H2Al2TeSeO10 in C2 by r²SCAN (remark: doubtful: the cell and its end members may not have kept one structure) -> mixing energy relative to HAlTeO5 and HAlSeO5 in the C2/c structure 6.156 meV atom⁻¹